{"compound": "Hf2GeSi3N8", "space_group": "Cm", "method": "DFT-LDA", "hole conductivity effective mass (directional harmonic mean) [m0]": 0.908}
{"compound": "HfZr3O8", "space_group": "I-42m", "system": "neutral O interstitial, 24-atom cell, from the pure elements", "method": "DFT (PBEsol)", "remark": "doubtful: it includes the strain energy of another functional's geometry", "E_form [eV]": 1.4}
{"compound": "MgPbSSe", "space_group": "R3m, no. 160", "method": "DFT-LDA", "calculated minimum direct band gap [eV]": 0.925}
{"compound": "TaNbP₄", "space_group": "Cm, no. 8", "method": "DFT (PBE)", "minimum atomic pair distance r_min [Å]": 2.217}
{"compound": "NiCu", "space_group": "C2/m", "system": "(100) surface, 6.2 Å film", "method": "DFT (PBEsol)", "WF [eV]": 4.6}
{"compound": "CsRb3K2Br6", "space_group": "Cmmm", "method": "SevenNet-l3i5 (machine-learned potential)", "formation energy from the elements [eV atom⁻¹]": -1.8}
{"compound": "Mn₃O₄", "space_group": "I4₁/amd, no. 141", "system": "substitutional chromium on the manganese site (Cr_Mn) (site 1 of 2), sublattice concentration 1/12", "method": "DFT (PBEsol)", "ΔE_sub [eV]": 0.6}
{"compound": "WIrO₄", "space_group": "I4₁md, no. 109", "method": "r2SCAN meta-GGA", "density of states within about 0.4 eV of the Fermi energy [states/eV per atom]": 0.444}
{"compound": "Sn₃SSe₅", "space_group": "Cm, no. 8", "method": "r2SCAN+rVV10", "remark": "doubtful", "hole conductivity effective mass (directional harmonic mean) [m0]": 0.454}
{"compound": "InAlZnO₄", "space_group": "R3m, no. 160", "system": "(112̄0) slab, film 6.6 angstroms in thickness", "method": "PET-OMat-S (machine-learned potential)", "surface energy γ [J m-2]": 1.0}
{"compound": "SiO₂", "space_group": "Pna2₁, no. 33", "system": "(010) slab, film 14.3 angstroms in thickness", "experiment": "SiO2 (amorphous): ionisation energy = 9.4 eV", "method": "PBE+D3", "valence band maximum below the vacuum level [eV]": 8.1}
{"compound": "Hg2ZnTe3", "space_group": "Imm2", "method": "PET-OMat-S (machine-learned potential)", "V/N [Å³/atom]": 34}
{"compound": "YCuZn₂", "space_group": "Fm3̄m, no. 225", "method": "DFT (PBEsol)", "calculated energy band gap [eV]": 0.0}
{"compound": "WMoGeSi₃", "space_group": "P4mm, no. 99", "system": "neutral tungsten antisite on the silicon site (W_Si) (next to 4 Ge, 4 Mo, 1 Si and 1 W), supercell size: 24 atoms", "method": "r2SCAN meta-GGA", "density of states within about 0.4 eV of the Fermi energy [states/eV per atom]": 0.291}
{"compound": "Mg₃Zn₂CdS₃Se₃", "space_group": "Cm, no. 8", "method": "PET-MAD-S 1.6 (machine-learned potential)", "K0 [GPa]": 56}
{"compound": "fcc Ni", "system": "(001) slab, film 5.3 angstroms in thickness", "method": "DFT (PBE)", "mean nearest-neighbour distance [Å]": 2.451, "film thickness measured between the outermost atomic centers [Å]": 3.414, "minimum atomic pair distance r_min [Å]": 2.451}
{"compound": "spinel Fe₂MnO₄", "space_group": "Fd3̄m, no. 227", "experiment": "ordered moment = 4.6 μB (spinel, for Mn, 4.2 K, tetrahedral A-site average, about 81% Mn, rest Fe, neutron diffraction)", "method": "DFT (PBEsol)", "remark": "not the ground state", "density of states within about 0.4 eV of the Fermi energy [states/eV per atom]": 0.744, "near-EF spin polarization [%]": -70.60, "largest on-site spin moment [μB]": 3.975}
{"compound": "alpha-KHF₂", "system": "(100) slab, film 11.2 angstroms in thickness", "method": "DFT-LDA", "conduction band minimum below the vacuum level [eV]": 1.7}
{"compound": "hexagonal close-packed Pb", "system": "(0001) slab, film 11.9 angstroms in thickness", "method": "DFT (PBE)", "mean nearest-neighbour distance [Å]": 3.440, "film thickness measured between the outermost atomic centers [Å]": 8.723, "minimum atomic pair distance r_min [Å]": 3.440}
{"compound": "Sr₂AuC", "space_group": "Cmcm, no. 63", "system": "(001) slab, film 7.5 angstroms in thickness", "method": "DFT (PBE)", "surface energy γ [J m-2]": 0.6}
{"compound": "In₂GaAlP₄", "space_group": "P3m1, no. 156", "system": "(112̄0) slab, film 4.0 angstroms in thickness", "method": "DFT (PBE)", "valence band maximum below the vacuum level [eV]": 5.7}
{"compound": "Ta₂W₂CN₃", "space_group": "Cmm2, no. 35", "system": "substitutional hafnium on the tungsten site (Hf_W), sublattice concentration 1/8", "method": "DFT-LDA", "density of states within about 0.4 eV of the Fermi energy [states/eV per atom]": 0.132}
{"compound": "Zn2SeTe", "space_group": "R3m", "system": "(11-20) surface, 8.4 Å film", "method": "PBE0@PBE", "conduction band minimum below the vacuum level [eV]": 3.2}
{"compound": "MgSiN₂", "space_group": "P3m1, no. 156", "system": "substitutional carbon on the nitrogen site (C_N) (4-fold site), sublattice concentration 1/18", "method": "HSE06 hybrid DFT", "calculated energy separation between the highest filled and lowest empty states [eV]": 0.000, "total spin moment per cell [μB]": 1, "largest on-site spin moment [μB]": 0.370}
{"compound": "NbW₃S₈", "space_group": "Pmm2, no. 25", "method": "r2SCAN meta-GGA", "density of states within about 0.4 eV of the Fermi energy [states/eV per atom]": 0.216}
{"compound": "MgGe3O4", "system": "sheet", "method": "r2SCAN meta-GGA", "remark": "doubtful", "valence band maximum below the vacuum level [eV]": 5.7}
{"compound": "SnSi2", "space_group": "I-4m2", "system": "(100) surface, 8.3 Å film, hydrogen-capped", "method": "DFT (PBE)", "conduction band minimum below the vacuum level [eV]": 3.7}
{"compound": "Zr4H7O", "space_group": "P-43m", "system": "Hf substituting for Zr, 1 in 8", "method": "DFT (PBE)", "ΔE_sub [eV]": 0.3}
{"compound": "WC-type MoN", "space_group": "P6̄m2, no. 187", "system": "(112̄0) slab, film 4.3 angstroms in thickness", "method": "DFT (PBEsol)", "mean nearest-neighbour distance [Å]": 2.071, "film thickness measured between the outermost atomic centers [Å]": 2.680, "minimum atomic pair distance r_min [Å]": 2.043}
{"compound": "3C-SiC", "space_group": "F4̄3m, no. 216", "system": "(110) slab, 9.2-Å-thick slab passivated with hydrogen", "experiment": "bulk SiC (3C, F-43m): band gap = 2.23 eV (300 K)", "method": "DFT (PBEsol)", "calculated energy band gap [eV]": 1.9}
{"compound": "SnSi₃", "space_group": "Pmn2₁, no. 31", "system": "(100) slab, 4.0-Å-thick slab passivated with hydrogen", "method": "WC", "conduction band minimum below the vacuum level [eV]": 3.0}
{"compound": "NbW", "space_group": "Cmmm, no. 65", "system": "(010) slab, film 9.0 angstroms in thickness", "method": "DFT-LDA", "surface energy γ [J m-2]": 3.0}